[HSE06 hybrid DFT] diamond-cubic Ge, interstitial Ti atom, at the measured lattice, charge +2, spin 1, about C3v symmetry, nucleus: Ge with 4 Ge at 2.43 to 2.52 Å and 1 Ti at 2.61 Å, 2.61 Å from the atom with the most spin (remark: the isotropic part lacks core polarization): smallest-magnitude principal value of the ⁷³Ge hyperfine tensor = 1.25 MHz, ⁷³Ge hyperfine principal value A_2 (ordered by magnitude) = 1.25 MHz, largest-magnitude principal value of the ⁷³Ge hyperfine tensor = 2.46 MHz